First-principles data

| Compound | Symmetry | Functional | Remark | Energy relative to the Cmcm structure [meV/atom] |
|---|---|---|---|---|
| ZrSi | Pm-3m, cubic | HSE06 | doubtful: it includes the strain energy of another functional's geometry | 731.1 |
| ZrSi2 | I4/mmm, tetragonal | HSE06 | doubtful: it includes the strain energy of another functional's geometry | 322.4 |
| HfSi | P6_3/mmc, hexagonal | SevenNet-l3i5 (machine-learned potential) | - | 794.8 |
| NbSi | P2_13, cubic | r²SCAN+rVV10 | doubtful: it includes the strain energy of another functional's geometry | 133.8 |
| akimotoite (MgSiO3) | - | HSE12s | doubtful: it includes the strain energy of another functional's geometry | -144.3 |
| MgSO4 | Pmn2_1, orthorhombic | r²SCAN+D4 | doubtful: it includes the strain energy of another functional's geometry | 26.75 |
| MgMoO4 | C2/c, monoclinic | HSE06 | doubtful: it includes the strain energy of another functional's geometry | 47.13 |
| CoB | I4_1/amd, tetragonal | HSE06 | doubtful: it includes the strain energy of another functional's geometry | 26.97 |
| wolframite-type InVO4 | - | PBEsol | - | 46.25 |
| low-cristobalite AlPO4 | C222_1, orthorhombic | PBEsol | - | -41.81 |